Simulation summary

the gas-phase protolysis Al(CH3)2Cl + CH3C(O)OH → Al(CH3C(O)O)(CH3)Cl + CH4 / transition-state theory with Eckart tunneling on ωB97M-V//ωB97X-D3(BJ) (remark: this method missed its lab check on rates; in ωB97M-V at 300 °C it's limited by collisions, so only an upper bound; overstated, as the saddle lies below the reactants) / log₁₀ of the rate coefficient in cm³ molecule⁻¹ s⁻¹ at 100 °C in the high-pressure limit: -9.4 / log₁₀ of the rate coefficient in cm³ molecule⁻¹ s⁻¹ at 200 °C in the high-pressure limit: -9.4 / log₁₀ of the rate coefficient in cm³ molecule⁻¹ s⁻¹ at 300 °C in the high-pressure limit: -9.4 / log₁₀ of the rate coefficient in cm³ molecule⁻¹ s⁻¹ at 400 °C in the high-pressure limit: -9.6